acetylacetone (enol) adsorbed on hydroxylated monoclinic ZrO2(001), with 7.5 bridging OH per nm², undissociated, 0.93 molecules/nm² / r²SCAN+rVV10 (remark: at best metastable, as a reacted form is lower in r2SCAN+rVV10) / shortest bond from adsorbate O to surface Zr 2.35 Å / shortest hydrogen bond (O-H···O, from the adsorbate's H to the acceptor) 1.53 Å / largest change in C-O bond length on adsorption -0.011 Å / largest change in O-H bond length on adsorption -0.010 Å